Task: estimate the r²SCAN result for the fcc Ir(111)/N-terminated NaCl-type TaN(111) (7 atomic layers)/fcc Ir(111) stack (bottom layer first, near-coincidence cell with 4, 3 and 4 surface unit cells, strain no more than 0.7%, twist angles between neighbouring crystals' close-packed directions θ_1 = 30°, θ_2 = 30°, parallel lead orientations (no twin)) (remark: an idealized interface; a layer is distorted or partly rebuilt).
Answer: net Bader charge per area of the lower Ir -5.6 e/nm², net Bader charge per area of the TaN 11.3 e/nm² and net Bader charge per area of the upper Ir -5.6 e/nm²